First-principles data

| Crystal | Space group | Theory | Remark | Magnetic moment [Bohr magnetons per atom] |
|---|---|---|---|---|
| Ga1 Gd1 O2 | Pmc21 | r²SCAN | the magnetic order is undecided | 0.58 |
| Co1 Hf2 P4 Sr1 | P21/m | r²SCAN | the magnetic order is undecided | 0.06 |